Computed values

CH₂CHCH* + O* → CHCHCH* + OH* on Ir(100) by rev-vdW-DF2 (remark: this method missed its lab check) => transition-state energy relative to the separately adsorbed reactants 1.09 eV
gas-phase ligand exchange between Al(CH₃)₂Cl and SiH₂I₂ to form Al(CH₃)₂I and SiH₂ClI by ωB97M-V//ωB97X-D3(BJ) (remark: not checked against measurements) => ΔH‡ (298 K, singlet path, vs. separated reactants) 42.6 kJ/mol
outward diffusion of N at the stepped Ru(10-15) surface, the most weakly bound atom of an adsorbed layer of 9.9 N atoms/nm² (10 per cell), with the others left on the surface, from its most stable site 2.15 to 4.3 Å deep to that up to 2.15 Å deep by rev-vdW-DF2 + harmonic transition-state theory (remark: not checked against measurements) => base-10 logarithm of the rate constant in s⁻¹ at 200 °C 1.4, base-10 logarithm of the rate constant in s⁻¹ at 300 °C 3.4, base-10 logarithm of the rate constant in s⁻¹ at 400 °C 4.8
WN in Pm-3m, interstitial Ga by r²SCAN => partial charge on gallium from Bader analysis 1.79 e, Ga site moment, m(Ga) 0 μB, V_rel 8.9 Å3, nearest Ga–N separation 2.02 Å
tetragonal (P42/nmc) HfO2 with Ba on 6.25% of the cation sites and W on 6.25% of the cation sites, stress-free, one quasi-random Hf28Ba2W2O64 cell by GGA-PBEsol (remark: the same calculation in r2SCAN+rVV10 missed its lab check; the tetragonal cell is distorted, and is tetragonal only on average) => energy referenced to the polar Pca21 structure -5.3 meV per formula unit
gaseous SiCl3(NHtBu), name: (tert-butylamino)trichlorosilane by binary-encounter-Bethe (BEB) theory on G0W0 levels//ωB97X-D3(BJ) (remark: not checked against measurements) => electron-impact total ionization cross section (TICS) at 10 eV 0.0256 Å², electron-impact total ionization cross section (TICS) at 12 eV 0.326 Å², electron-impact total ionization cross section (TICS) at 15 eV 2.96 Å², electron-impact total ionization cross section (TICS) at 20 eV 9.19 Å², electron-impact total ionization cross section (TICS) at 30 eV 18.0 Å², electron-impact total ionization cross section (TICS) at 50 eV 25.1 Å²
Si–Si bond cleavage in the silicon cluster model SiH₃-SiH₃ by HF₂⁻ in aqueous solution, 6 further explicit waters, etchant at 1 mol/L, direct path with no adduct by ωB97M-V/SMD//B3LYP-D4 (remark: this method missed its lab check) => ΔG_RC relative to isolated reactants (T = 25 °C) 32.2 kJ/mol, ΔG(separated reactants → TS, 25 °C) for concerted Si–F formation, Si–Si cleavage and 2 H transfers 103.9 kJ/mol, Gibbs free energy of the product complex relative to the separated reactants at 25 °C -74.4 kJ/mol
reaction SiH4* → SiH3* + H* on Si-terminated MnP-type RhSi(011) (axes b < a < c) precovered with 4.4 PF3 per nm², 1.58 nm² cell by r²SCAN+rVV10//rev-vdW-DF2 (remark: not checked against measurements; an adsorbed state may be short-lived; it may split as it lands) => ΔE_rxn (species adsorbed separately) -0.78 eV
added Co atom in a-HfAl₂O₅, charge 0, mean over cells by DD-PBE0 on r²SCAN geometries (remark: not checked against measurements; a learned potential made the glass; charge or spin leaves the guest in some cells; an electronic state is unsure) => migration energy barrier to a distance of 10 Å, referenced to the lowest site 2.41 eV
clean (101̄0) surface of GaN, reaction C3H8(g) → CH(CH3)2* + H* (dissociative adsorption; CH(CH3)2 goes to the Ga atom and H to the N atom) at two top atoms that face each other across a trough (bare Ga and bare N), 1.32 nm² cell by r²SCAN+rVV10 => d(C–Ga) at the TS (bond formed) 2.22 Å, d(H–N) at the TS (bond formed) 1.36 Å, d(C–H) at the TS (bond cleaved) 1.42 Å, lower bound on the imaginary frequency of the transition state 1384 1/cm
t-HfO₂, interstitial Co (Coᵢ) by HSE (remark: a lower state may be missing; less sure for a partly filled d or f shell; the host's gap may be too narrow; this method missed its lab check) => transition level (+6/+5) above E_v 1.20 eV, transition level (+6/+5) below E_c 5.14 eV, transition level (+5/+2) above E_v 2.20 eV, transition level (+5/+2) below E_c 4.14 eV, double donor level (+2/+1) above E_v 3.30 eV, double donor level (+2/+1) below E_c 3.04 eV
gas-phase dissociative ionization e⁻ + Fe(cod) → Fe⁺ + cod + 2 e⁻, cod: 1,5-cyclooctadiene by PBE0-D3(BJ)//ωB97X-D3(BJ) (remark: not checked against measurements; a ground state's spin is unsure) => reaction threshold energy from thermochemistry at 0 K 8.74 eV